Simulation summary

## NbSSe, two-dimensional crystal
r2SCAN meta-GGA results
remark: doubtful
workfunction: 5.96 eV

## GeSSe, two-dimensional crystal, -1.2% in-plane uniaxial strain perpendicular to the shortest lattice vector
PW91 results
remark: doubtful
workfunction: 5.62 eV

## TaS2, two-dimensional crystal
DFT (PBEsol) results
workfunction: 5.95 eV

## SnMoSe3S, sheet
DFT (PBEsol) results
remark: doubtful
workfunction: 5.48 eV

## AuF2, two-dimensional crystal
r2SCAN meta-GGA results
workfunction: 6.22 eV

## MnAlP2S6, two-dimensional crystal
DFT-LDA results
workfunction: 4.14 eV

## ZrSnSe4, two-dimensional crystal, +2.4% in-plane uniaxial strain perpendicular to the shortest lattice vector
DFT-LDA results
workfunction: 5.95 eV

## SnTe2, two-dimensional crystal
DFT-LDA results
remark: doubtful
workfunction: 5.46 eV

## SnSiSSe3, sheet, +1.2% biaxial strain in its plane
DFT (PBEsol) results
remark: doubtful
workfunction: 5.62 eV

## CrNbS4, sheet
HSEsol results
remark: doubtful: this k-mesh is coarse for a metal
workfunction: 6.21 eV

## GeSc2SeTe3, two-dimensional crystal
AM05 results
remark: doubtful
workfunction: 4.80 eV

## Pd2SeTe, sheet, on the lattice of Mn2SeTe
DFT-LDA results
remark: doubtful
workfunction: 5.24 eV

## Ni2AsI, two-dimensional crystal
rSCAN results
remark: doubtful
workfunction: 5.36 eV

## PbSTe, two-dimensional crystal
DFT (PBE) results
remark: doubtful
workfunction: 5.25 eV

## TaWS2Se2, two-dimensional crystal, in-plane strain: +0.5%, biaxial
DFT (PBE) results
remark: doubtful
workfunction: 5.69 eV

## NbWS2Se2, two-dimensional crystal
DFT (PBE) results
workfunction: 5.59 eV

## MnFeBr4, two-dimensional crystal, fixed MnFeCl4 cell
DFT (PBE) results
workfunction: 5.12 eV

## TaWS4, two-dimensional crystal, uniaxial Δa/a0 = +1.5%, with a the shortest lattice vector
PW91 results
workfunction: 5.89 eV

## SnCuO2, two-dimensional crystal, +4.5% in-plane uniaxial strain perpendicular to the shortest lattice vector
DFT (PBEsol) results
remark: doubtful
workfunction: 5.31 eV

## WSe2, sheet, +1.2% biaxial strain in its plane
DFT (PBE) results
workfunction: 5.05 eV

## Nb5S8, two-dimensional crystal, in-plane strain: +1.6%, biaxial
RPBE results
workfunction: 5.86 eV

## Pd5AlI2, two-dimensional crystal, +1.5% in-plane uniaxial strain perpendicular to the shortest lattice vector
r2SCAN meta-GGA results
workfunction: 4.60 eV

## HfTiTe6, two-dimensional crystal
DFT (PBE) results
remark: doubtful
workfunction: 4.82 eV

## C, two-dimensional crystal, in-plane strain: -0.5%, biaxial
HSE06 hybrid DFT results
remark: doubtful
workfunction: 4.22 eV

## Cr3S4, two-dimensional crystal, fixed Cr3Se4 cell
DFT-LDA results
workfunction: 5.50 eV

## NbSe2, two-dimensional crystal
DFT (PBE) results
workfunction: 5.54 eV

## HfSeTe, two-dimensional crystal
DFT (PBE) results
remark: doubtful
workfunction: 4.71 eV

## NbS2, two-dimensional crystal, -1.5% in-plane uniaxial strain perpendicular to the shortest lattice vector
DFT-LDA results
workfunction: 6.37 eV

## CoCrS2Br2, two-dimensional crystal, in-plane strain: +0.5%, biaxial
DFT (PBE) results
remark: doubtful
workfunction: 5.75 eV

## NbWTiS6, sheet
r2SCAN meta-GGA results
workfunction: 6.05 eV

## WHfTe4, two-dimensional crystal
HSE06 hybrid DFT results
workfunction: 5.41 eV

## FeCl2, sheet, on the lattice of FeBr2
MS2 results
workfunction: 5.74 eV